NaTlPo [P4/nmm] by r2SCAN+rVV10 → minimum sodium–polonium bond distance d_min 3.18 angstrom, minimum thallium–polonium bond distance d_min 3.21 angstrom
MnPt3O6 [Cmmm] by r2SCAN+U → minimum platinum–oxygen bond distance d_min 1.98 angstrom, minimum manganese–oxygen bond distance d_min 2.22 angstrom